r2SCAN meta-GGA gives a slab model of the (110) surface of MnFe3PtPd (roughly 8 angstroms thick, using the ordered phase's crystallographic axes, outermost manganese atoms replaced by chromium) a magnetization M of 2.27 μB/atom.
HSE06 hybrid DFT predicts that the neutral sulfur vacancy (site 2 of 4) in Pb2CdSnS4 (Pmm2, orthorhombic) (32-atom simulation cell) has a calculated width of the largest electronic gap close to E_F of 0.271 eV and a calculated HOMO-LUMO gap of 0.271 eV.
DFT (PBEsol) gives the neutral sulfur vacancy (site 8 of 9) in a sheet of ordered W0.4Mo0.6S1.8Se0.2 (30-atom cell, chemical potentials of the pure elements) a formation energy E_f of 2.97 eV.
r2SCAN meta-GGA predicts that the (11-20) face of HgSnSe (P3m1, trigonal) (6.2 Å thick film) has an E_vac − E_VBM of 4.81 eV.
r2SCAN meta-GGA gives antimony incorporated on the bismuth sublattice in Ba2ScBiO6 (Fm-3m, cubic) (on 1 of 4 sublattice sites) a lattice parameter a of 8.344 Å, an average distance from the dopant site to its 6 nearest neighbors of 2.011 Å and a volume change per atom of -1.392 %.
r2SCAN meta-GGA predicts that the neutral strontium vacancy in SrMg6Sn2 (P4/mmm, tetragonal) (36-atom cell, chemical potentials of the pure elements) has a formation energy E_f of 2.90 eV.
r2SCAN meta-GGA predicts that the (010) face of ZrRhGe (Pnma, orthorhombic) (8.0 Å thick film) has a N(E) within ~0.2 eV of E_F of 0.568 states/eV per atom.
DFT (PBEsol) predicts that the (110) face of Hf3Se4 (C2/m, monoclinic) (13.7 Å thick film) has a vacuum work function of 4.14 eV.
r2SCAN meta-GGA predicts that Cs3TaS2Se2 (Fmm2, orthorhombic) has a mean atomic volume of 39.6 Å3/atom.
HISS predicts that CoRhF6 (R-3) has a magnetization M of 0.50 μB/atom.
DFT (PBEsol) gives the (110) face of Fr2NbBr6 (Fm-3m, cubic) (7.6 Å thick film) an E_surf of 0.09 J m-2.
MS-B86bl gives indium incorporated on the magnesium sublattice in MgRh2Al (P4/mmm, tetragonal) (on 1 of 8 sublattice sites) (remark: doubtful: it includes the strain energy of another functional's geometry) a ΔE_sub of -0.23 eV.
vdW-DF2 gives PdPtAuZn (I4/mmm, tetragonal) a N(E) within ~0.4 eV of E_F of 0.325 states/eV per atom.
r2SCAN+rVV10 predicts that cadmium incorporated on the lithium sublattice in Li2MnBr4 (Cmmm, orthorhombic) (on 1 of 8 sublattice sites) (remark: doubtful) has a net spin magnetisation per cell of 19 Bohr magnetons.
HSE06 hybrid DFT predicts that the (110) face of RhAl8 (I4/mmm, tetragonal) (11.9 Å thick film) has a N(E) within ~0.2 eV of E_F of 0.442 states/eV per atom.
DFT (PBEsol) predicts that cadmium incorporated on the antimony sublattice (4-fold site) in ordered SrPd2P0.5Sb1.5 (P-4m2, tetragonal) (on 1 of 12 sublattice sites) has a ΔE_sub of 0.83 eV.